Computed values

We ran ωB97X-D3(BJ) on gaseous BMe2(Me-amd)⁻ (doublet, anion of: (N,N'-dimethylacetamidinato)dimethylborane) (remark: the ion is at best metastable) and found that its net Hirshfeld charge on the B atom is 0.07 e, its Hirshfeld fragment charge per coordinated methyl group is -0.21 e, its Hirshfeld partial charge on N,N'-dimethylacetamidinate is -0.65 e, its Hirshfeld spin density on B is 0.03, its Hirshfeld spin on each CH₃ ligand is 0.02 and its Hirshfeld spin population on the N,N'-dimethylacetamidinato ligand is 0.94.